Computed values

Task: estimate the MACE-MPA-0 (machine-learned potential) result for SrMo3W3S8 in P1.
Answer: formation energy per atom -0.8 eV/atom